DFT results

Ti6Al7 in R-3m
functional: r²SCAN
E_surf for the lowest-energy termination of the most easily formed face: 1.54 J m-2
work function Φ for the most stable facet and termination: 4.72 eV

monoclinic Cu2Ga2TeS3 in C2, neutral missing S atom (v_S)
functional: r2SCAN+rVV10
net moment change per monovacancy (ΔM_vac): 0.00 μB

orthorhombic Pt31RhS32 in Immm
functional: r²SCAN
volume per atom: 19 Å3/atom

monoclinic Ni7Si3 in C2/m, (510) face
functional: the study of adsorption in BEEF-vdW (on RPBE's structures)
Bayesian error estimate σ for the adsorption energy of sulfur (BEEF-vdW): 0.19 eV

TmBiTe3 in P21/m
functional: r2SCAN+D4
formation energy from the elements: -0.9 eV per atom

tetragonal Ca4MgO5 in I4, gap: HSE06, wavelength: 589, thickness: 500
functional: r²SCAN
calculated Kane energy at the minimum direct band gap: 0.16 eV

tetragonal ZrMoO4 in I41/amd
functional: HSE06
calculated band gap: 3.2 eV

tetragonal PrEu2 in I4/mmm, (001) face
functional: RPBE
energy of hydrogen adsorption with the revised Perdew–Burke–Ernzerhof (RPBE) functional: -0.59 eV